We ran r²SCAN on Pd5Al3 (space group Pbam) (at 300 K) (remark: metallic, and in good metals electrons carry most of the heat; the lattice part leaves out scattering by electrons, so may be too high) and found that its carrier thermal conductivity at 300 K according to the Wiedemann–Franz law is 33 W m⁻¹ K⁻¹, its a-axis phonon thermal conductivity κph is 3.2 W m⁻¹ K⁻¹, its κph ∥ b is 2.6 W m⁻¹ K⁻¹ and its lattice thermal conductivity along the c axis is 3.0 W m⁻¹ K⁻¹.
We ran r2SCAN+rVV10 on 1T-TiTe2 (space group P-3m1) (at 300 K) (remark: metallic, and in good metals electrons carry most of the heat; the lattice part leaves out scattering by electrons, so may be too high) and found that its charge-carrier thermal conductivity LσT at 300 K calculated with r²SCAN is 8.3 W m⁻¹ K⁻¹, its lattice thermal conductivity is 8.4 W m⁻¹ K⁻¹, its phonon thermal conductivity of the isotopically pure crystal is 8.5 W m⁻¹ K⁻¹, its lattice thermal conductivity including grain-boundary scattering (100 nm grains) is 5.5 W m⁻¹ K⁻¹, its phonon thermal diffusivity is 5.8 mm²/s, its heat capacity at constant volume (Cv) is 1.45 MJ/(m³ K) and its heat-capacity-weighted relative anharmonic linewidth (% of phonon frequency) is 1.7.